At the r2SCAN with hybrid band edges level, the interface between amorphous Ba0.8Ge0.2O1.2 and GaSb (remark: a learned potential made the glass; this method failed its lab check) shows an electron tunneling barrier of 1.635 eV and a hole tunneling barrier of 2.52 eV.
At the r2SCAN+rVV10 with HSE06 band edges level, the L12 VRh3(100)/tetragonal SrTiN2(001) contact (remark: this method failed a lab check: a barrier's change between two metals on one substrate) shows a Schottky barrier height for electrons of -0.09 eV and a Schottky barrier height for holes of 2.00 eV.